DFT results

[transition-state theory on optB88-vdW//r²SCAN+rVV10] bare molybdenum(110), reaction HfCl4 → HfCl3* + Cl* at a full inhibitor layer of butanethiol (bound by BuSH → C4H9S* + ½ H2; 5.9 per nm²), lateral cell area 1.54 nm², under 10 Pa of gas (remark: not checked against measurements; from a constrained structure, not a true saddle; the inhibitors move aside, over an unknown barrier; the top may be a constrained point on the way into the layer; with estimated vibrations): log10 of the rate constant of the reaction from the adsorbed state in s⁻¹ (250 °C) = -20.4
[transition-state theory on optB88-vdW//r²SCAN+rVV10] amorphous Si3N4 with 4.3 NH2 and 4.3 NH per 100 Å² of surface, reaction [C5H7O2]* + MoCl5 → Cl* + [C5H7O2]MoCl4 at a full inhibitor layer of acetylacetone (enol) (bound by Hacac + NH2* → C5H7O2* + NH3; 3.4 per nm²), less one molecule per cell,, lateral cell area 1.16 nm², under 10 Pa of gas (remark: not checked against measurements; its edge-sharing tetrahedra may be unusually reactive; one patch of a glass that a learned potential made; the slab has a lower form; with estimated vibrations): log10 of the rate constant of the reaction from the adsorbed state in s⁻¹ (400 °C) = -10.8
[transition-state theory on rev-vdW-DF2//r²SCAN+rVV10] a-HfO2 slab with 6.7 surface OH per nm², reaction Hf(NMe2)4 → HfC8H24N4(H)* (in which the surface's O-H bond parts, with what it took from the surface in brackets; Hf(NMe2)4 = tetrakis(dimethylamido)hafnium) at a full inhibitor layer of pivalic acid (bound by tBuCOOH + OH* → C5H9O2* + H2O; 3.3 per nm²), lateral cell area 1.19 nm², under 10 Pa of gas (remark: not checked against measurements; an unconfirmed saddle; one patch of a glass that a learned potential made; with estimated vibrations): log10 of the rate constant of the reaction from the adsorbed state in s⁻¹ (250 °C) = -8.7
[transition-state theory on optB88-vdW//r²SCAN+rVV10] a-SiO2 slab with 4.1 surface OH per nm², reaction O-H* + Ti(NMe2)4 → O-Ti(NMe2)3* + HNMe2 (Ti(NMe2)4 = tetrakis(dimethylamido)titanium) at a full inhibitor layer of acetic acid (bound by AcOH + OH* → C2H3O2* + H2O; 3.4 per nm²), lateral cell area 1.45 nm², under 10 Pa of gas (remark: not checked against measurements; from a constrained structure, not a true saddle; one patch of a glass that a learned potential made; the slab has a lower form; with estimated vibrations): log10 of the rate constant of the reaction from the adsorbed state in s⁻¹ (250 °C) = 0.6
[transition-state theory on optB88-vdW//r²SCAN+rVV10] TiN(111), with a full layer of O in the places of the next N, and H on one O in three, reaction O-H* + MoO2Cl2 → O-MoOCl2(OH)*, 0.93 nm² cell, gas at 10 Pa (remark: r2SCAN+rVV10 missed its lab check on sticking probabilities; crowded by its periodic images; the adsorbed molecule is an ion): log10 of the rate constant of the reaction from the adsorbed state in s⁻¹ (250 °C) = 12.6
[transition-state theory on optB88-vdW//r²SCAN+rVV10] bare Cu(111), reaction Hf(NMe2)4 → Hf(NMe2)3* + NMe2* (Hf(NMe2)4 = tetrakis(dimethylamido)hafnium) at a full inhibitor layer of butanethiol (bound by BuSH → C4H9S* + ½ H2; 6.1 per nm²), less one molecule per cell,, 1.48 nm² cell, gas at 10 Pa (remark: not checked against measurements; a surface atom is drawn up, over an unknown barrier; from a constrained structure, not a true saddle; its electronic state is in doubt; with estimated vibrations): log10 of the rate constant of the reaction from the adsorbed state in s⁻¹ (250 °C) = -28.3
[transition-state theory on optB88-vdW//r²SCAN+rVV10] a-Ta2O5 slab with 4.7 surface OH per nm², reaction O-H* + MoOF4 → O-MoF4(OH)*, lateral cell area 1.27 nm², under 10 Pa of gas (remark: r2SCAN+rVV10 missed its lab check on sticking probabilities; a lower path may exist; a proton moves first, over the path's highest saddle; includes a surface proton's move; one patch of a glass that a learned potential made; other bonds change too; the slab has a lower form): log10 of the rate constant of the reaction from the adsorbed state in s⁻¹ (250 °C) = 10.5
[transition-state theory on optB88-vdW//r²SCAN+rVV10] a-Al2O3 slab with 7.2 surface OH per nm², reaction HfCp(OMe)3 → Hf(C5H5)(OMe)2* + OMe* (HfCp(OMe)3 = (cyclopentadienyl)trimethoxohafnium), lateral cell area 1.11 nm², under 10 Pa of gas (remark: r2SCAN+rVV10 missed its lab check on sticking probabilities; a lower path may exist; crowded by its periodic images; one patch of a glass that a learned potential made; the slab has a lower form; with estimated vibrations): log10 of the rate constant of the reaction from the adsorbed state in s⁻¹ (250 °C) = 6.9